Calculated properties

1. W2Ti (I4/mmm): MACE-MPA-0 (machine-learned potential) E_f -0.07 eV per atom
2. GaInAg2Te4 (I-42m), neutral Ga-on-Ag antisite (GaAg), 32-atom cell, μ_i = μ_i(pure element): PET-OMat-S (machine-learned potential) formation energy E_f 0.48 eV
3. AgScP2Se6, sheet: TM E_vac − E_VBM 5.77 eV
4. Zr2PtNiGe4 (Pm): PBEsol DOS near E_F (about ±0.4 eV) 0.462 states/eV per atom
5. Co9Ir5 (P3m1): PBEsol DOS near E_F (about ±0.4 eV) 1.223 states/eV per atom, spin polarization near E_F -6.05 %, highest spin moment of any atom 1.711 Bohr magnetons
6. PbCaBa (Pnma), Sn substituting for Pb (SnPb), on 1 of 8 sublattice sites: vdW-DF2 theoretical maximum bandgap in the neighbourhood of the Fermi energy 0.299 eV, theoretical energy separation between the highest filled and lowest empty states 0.299 eV
7. Mo5Si3 (C2/c): HSE06 DOS near E_F (about ±0.4 eV) 0.495 states/eV per atom
8. Ba3MgAg2 (P4/mmm), neutral Ag vacancy, 24-atom cell, from the pure elements: PET-OMat-S (machine-learned potential) formation energy E_f 0.56 eV
9. TiCoScSi2 (C2/m): r²SCAN lattice parameter a 9.520 Å, b-axis lattice constant 3.885 Å, cell parameter along the c axis 9.179 Å
10. ZrCo2Si2 (I4/mmm), Be substituting for Co (BeCo), on 1 of 10 sublattice sites: HSE06 DOS near E_F (about ±0.4 eV) 0.314 states/eV per atom
11. CoSrNa2O4(100) surface (I-4), 5.7 Å thick: HSE06 electron affinity χ 3.46 eV
12. MgSc2B6, (10-10) film, about 14 Å thick ({11-20} on the underlying hexagonal axes), with Y for the outermost Sc: PBEsol ⟨d_NN⟩ 1.975 Å, geometric thickness (center to center of the outermost atoms) 13.00 Å, nearest-neighbor distance between a substituted site and the rest of the film 2.618 Å